Computed values

Q: What does optB88-vdW give for GdK3F6 (P2_1/c)?
A: The magnetization M is 0.70 μB per atom.

Task: estimate the OFR2 result for T1-Mo5Si3.
Answer: magnetization M 0.00 μB per atom